DFT results

Ge2 Ir4 La1 (P4$_{2}$/mnm, No. 136) by DFT-r2SCAN -> reflectance (450 nm) 55 %, reflectance (550 nm) 54 %, reflectance (633 nm) 53 %, reflectance (650 nm) 53 %
Al4 H11 Th8 (P$\bar{4}$2m, No. 111) by DFT-r2SCAN -> interband ε2 (3 eV) 8.1, interband ε2 (5 eV) 8.3